crystal & symmetry & case & method & remark & ω_max(Γ) [cm-1] \\
\hline
In2AlPSb2 & Cm & at 1 GPa & PBEsol & without LO-TO splitting & 414 \\
γ''-NbNi₃ & I4/mmm & uniaxial strain ∥ [001]: +2%, transverse dimensions constant & PBEsol & without LO-TO splitting & 240 \\